| formula | space group | functional | result |
|---|---|---|---|
| simple cubic elemental bismuth | Pm-3m, cubic | vdW-DF3-opt2 | D(E) averaged from about 0.2 eV below to about 0.2 eV above EF 0.571 states/eV per atom; mean Fermi velocity ⟨vF⟩ 16.45 10⁵ m/s |
| Ti4C2AsSe | P-6m2 | PET-MAD-S 1.6 (machine-learned potential) | bulk elastic modulus 148 GPa |
| rock-salt indium monophosphide | Fm-3m, cubic | PBEsol | D(E) averaged from about 0.2 eV below to about 0.2 eV above EF 0.531 states/eV per atom; mean Fermi velocity ⟨vF⟩ 7.463 10⁵ m/s |
| Sr2Ag2SeTeF2 | Cmm2, orthorhombic | HSE06 | calculated bandgap 2.02 eV |